Simulation summary

r²SCAN+rVV10 gives (Al, P) co-doped monoclinic Hf0.5Zr0.5O2 (P21/c) with 6.25% Al and 6.25% P on the cation sites (stress-free, Hf14Zr14Al2P2O64 SQS supercell, one configuration) (remark: a more distorted form of the stress-free monoclinic phase is lower) an effective coordination number around Al of 5.3, an average bond length of Al of 1.918 Å, an effective coordination number around Hf of 6.4, an average bond length of Hf of 2.115 Å, an effective coordination number around Zr of 6.5 and an average bond length of Zr of 2.129 Å. r²SCAN+rVV10 predicts that cubic rocksalt (B1) AlN with zinc and germanium substituting 12.5% and 12.5% of the cations, respectively (stress-free, Al36Zn6Ge6N48 SQS supercell, one configuration) has an effective coordination number around Al of 5.9, an average bond length of Al of 2.031 Å, an effective coordination number around Ge of 5.9, an average bond length of Ge of 2.012 Å, an effective coordination number around Zn of 5.9 and an average bond length of Zn of 2.127 Å. r²SCAN+rVV10 gives layered hexagonal (held flat) Al0.67Sc0.33N with Zn on 2.08% of the cation sites and Si on 2.08% of the cation sites (stress-free, one quasi-random Al30Sc16SiZnN48 cell) an effective coordination number around Al of 4.6, an average bond length of Al of 1.975 Å, an effective coordination number around Sc of 4.8, an average bond length of Sc of 2.109 Å, an effective coordination number around Zn of 4.2 and an average bond length of Zn of 2.083 Å. r²SCAN+rVV10 gives zinc blende Al0.75Sc0.25N with C on 4.17% of the anion sites and O on 4.17% of the anion sites (stress-free, Al36Sc12C2N44O2 SQS supercell, one configuration) an effective coordination number around Al of 4.0, an average bond length of Al of 1.911 Å, an effective coordination number around Sc of 4.0, an average bond length of Sc of 2.065 Å, an effective coordination number around N of 3.9 and an average bond length of N of 1.935 Å. r²SCAN+rVV10 gives zinc blende AlN with Mg on 37.5% of the cation sites and W on 12.5% of the cation sites (stress-free, one quasi-random Al24Mg18W6N48 cell) an effective coordination number around Al of 3.7, an average bond length of Al of 1.888 Å, an effective coordination number around Mg of 3.8, an average bond length of Mg of 2.058 Å, an effective coordination number around W of 3.8 and an average bond length of W of 1.867 Å. r²SCAN+rVV10 gives cubic rocksalt (B1) AlN with strontium and tin substituting 8.33% and 8.33% of the cations, respectively (stress-free, Al40Sr4Sn4N48 SQS supercell, one configuration) an effective coordination number around Al of 5.3, an average bond length of Al of 2.036 Å, an effective coordination number around Sn of 5.7, an average bond length of Sn of 2.151 Å, an effective coordination number around Sr of 5.9 and an average bond length of Sr of 2.363 Å. r²SCAN+rVV10 gives Zn/Ge co-substituted AlN in the layered hexagonal phase, kept flat, with cation-site fractions of 25% and 25%, respectively (stress-free, Al24Zn12Ge12N48 SQS supercell, one configuration) an effective coordination number around Al of 4.2, an average bond length of Al of 1.931 Å, an effective coordination number around Zn of 4.1, an average bond length of Zn of 2.046 Å, an effective coordination number around Ge of 3.9 and an average bond length of Ge of 1.896 Å. r²SCAN+rVV10 predicts that zinc-blende AlN doped with 12.5% Ca on the cation sublattice and compensated by 4.17% vacancies on the N sublattice (stress-free, Al42Ca6N46 SQS supercell, one configuration) has an effective coordination number around Al of 3.8, an average bond length of Al of 1.891 Å, an effective coordination number around Ca of 3.5, an average bond length of Ca of 2.264 Å, an effective coordination number around N of 3.6 and an average bond length of N of 1.897 Å. r²SCAN+rVV10 predicts that tetragonal HfO2:Al,V (P42/nmc, 9.38% Al and 9.38% V relative to all cations) (stress-free, Hf26Al3V3O64 SQS supercell, one configuration) (remark: the tetragonal cell is distorted, and is tetragonal only on average) has an effective coordination number around Al of 4.0, an average bond length of Al of 1.811 Å, an effective coordination number around Hf of 6.3, an average bond length of Hf of 2.113 Å, an effective coordination number around V of 4.6 and an average bond length of V of 1.796 Å. r²SCAN+rVV10 predicts that polar orthorhombic (Pca21) ZrO2 with Al on 6.25% of the cation sites and W on 3.12% of the cation sites (stress-free, Zr29Al2WO64 SQS supercell, one configuration) has an effective coordination number around Al of 5.4 and an average bond length of Al of 1.946 Å. r²SCAN+rVV10 predicts that planar-constrained hexagonal h-AlN doped with Si on 6.25% of cation sites and charge-balanced by 2.08% cation vacancies (in-plane lattice fixed to that of wurtzite (0001) at -2% biaxial strain, one Al44Si3N48 special quasirandom structure) has an effective coordination number around Al of 3.3, an average bond length of Al of 1.778 Å, an effective coordination number around Si of 3.5, an average bond length of Si of 1.685 Å, an effective coordination number around N of 3.2 and an average bond length of N of 1.772 Å. r²SCAN+rVV10 predicts that layered hexagonal (held flat) Al0.75Sc0.25N with Mg on 2.08% of the cation sites and Zr on 2.08% of the cation sites (stress-free, one quasi-random Al34Sc12ZrMgN48 cell) has an effective coordination number around Al of 4.5, an average bond length of Al of 1.969 Å, an effective coordination number around Sc of 4.9, an average bond length of Sc of 2.106 Å, an effective coordination number around Mg of 4.7 and an average bond length of Mg of 2.079 Å.